crystal  case  functional  remark  reaction entropy at 298 K and 1 bar [J/(mol K)]  zero-point contribution to the reaction enthalpy [kJ/mol]
gas-phase reaction HfCl4 + SiH3OH → Hf(OSiH3)Cl3 + HCl  second reactant: a molecular model of a lone silanol, in its smallest model; surface modeled: silica  ωB97X-D3(BJ)  -  3.0  -9.1
gas-phase conversion of SiCl4 to SiHCl2SiCl3 via silylation by SiH2Cl2 with release of HCl  -  ωB97X-D3(BJ)  -  1.5  -6.0
gas-phase abstraction pathway from Ni(dmap)2 + H to Ni(CH3N(CH3)CHCH(CH3)O)(dmap) + H2  dmap: 1-dimethylamino-2-propoxide  ωB97X-D3(BJ) (ωB97X-V for some structures)  spin-contaminated  55.9  -15.6
the gas-phase silylation NbCl5 + Si2H6 → Nb(SiH3)Cl4 + SiH3Cl  -  ωB97X-D3(BJ)  -  17.3  3.0
the gas-phase oxidative addition Ir(EtCp) + Si2H6 → Ir(EtCp)(SiH3)2  -  ωB97X-D3(BJ)  -  -182.1  8.9
the gas-phase abstraction Cu(dmap)2 + H → Cu(CH3N(CH2)CH2CH(CH3)O)(dmap) + H2  dmap: 1-dimethylamino-2-propoxide  ωB97X-D3(BJ)  -  14.5  -4.8
the gas-phase reaction HfI4 + cyclo[NHSiH2NHSiH2] → Hf(cyclo[NSiH2NHSiH2])I3 + HI  second reactant: a molecular model of a silazane ring of two Si; surface modeled: silicon nitride  ωB97X-D3(BJ)  a structure keeps a stray imaginary mode  5.9  -12.1
the gas-phase addition Nb((CH3)3CN)(N(CH3)2)3 + SiH4 → Nb((CH3)3CNH)(N(CH3)2)3(SiH3)  -  ωB97X-D3(BJ)  -  -149.7  17.1
gas-phase conversion of SiH2Cl2 to SiH3SiH2Cl via silylation by SiH4 with release of HCl  -  ωB97X-D3(BJ)  -  16.2  -4.1
Zn(CH2)(CH3) + CH4 abstraction channel of the gas-phase Zn(CH3)2 + CH3 reaction  -  ωB97X-D3(BJ)  -  -1.5  5.3
gas-phase ligand exchange Cu(acac)2 + AlH(CH3)2 → CuH(acac) + Al(acac)(CH3)2  acac: acetylacetonate  ωB97X-D3(BJ)  -  5.5  3.9
gas-phase reaction MoF6 + C6H5OH → Mo(OC6H5)F5 + HF  second reactant: a molecular model of a phenolic hydroxyl; surface modeled: an oxidised carbon mask, or a resist  ωB97X-D3(BJ)  -  -15.6  -6.9
gas-phase silylation SiHCl3 + SiHCl3 → SiHCl2SiCl3 + HCl  -  ωB97X-D3(BJ)  -  -8.6  -7.3
gas-phase oxidative addition Pt(CH3)2(cod) + NH3 → PtH(CH3)2(NH2)(cod)  cod: 1,5-cyclooctadiene  ωB97X-D3(BJ)  the path may end in a higher isomer of the product  -150.8  7.6
the gas-phase ligand exchange MoF5 + SiH2Cl2 → MoClF4 + SiH2ClF  -  ωB97X-D3(BJ)  -  -1.9  2.0
the gas-phase ligand exchange Ga(CH3)3 + BCl3 → Ga(CH3)2Cl + BCl2CH3  -  ωB97X-D3(BJ)  -  12.5  4.6
formation of RuH(OH)F4 from RuOF4 and H2 via gas-phase addition  -  ωB97X-D3(BJ) (ωB97X-V for some structures)  spin-contaminated; a species has a lower, rearranged form  -63.9  11.7
gas-phase conversion of MoOCl4 to MoO(SiHCl2)Cl3 via silylation by SiH2Cl2 with release of HCl  -  ωB97X-D3(BJ)  -  -8.6  -4.6
the gas-phase reaction MoOF4 + SiH3NHSiH3 → Mo(N(SiH3)2)(OH)F4  second reactant: a molecular model of an imide bridge; surface modeled: silicon nitride  ωB97X-D3(BJ)  -  -173.1  3.8
the gas-phase oxidative addition MoCp(CO)(NO) + CH4 → MoH(CH3)Cp(CO)(NO)  -  ωB97X-D3(BJ) (ωB97X-V for some structures)  -  -149.7  3.1
insertion reaction MoF5 + SiH2 → Mo(SiH2F)F4 in the gas phase  -  ωB97X-D3(BJ)  -  -147.7  16.7
gas-phase formation of TaHI4 and SiHCl2I from TaI5 and SiH2Cl2 via ligand exchange  -  ωB97X-D3(BJ)  -  20.6  -0.2
gas-phase formation of TiCl3I and SiH2ClI from TiCl4 and SiH2I2 via ligand exchange  -  ωB97X-D3(BJ)  -  16.1  0.6
gas-phase reaction HfCp2Cl2 + Si(OH)2(OSiH3)2 → Hf(OSi(OH)(OSiH3)2)CpCl2 + CpH  second reactant: a molecular model of a geminal silanol; surface modeled: silica  ωB97X-D3(BJ)  -  -1.0  -4.6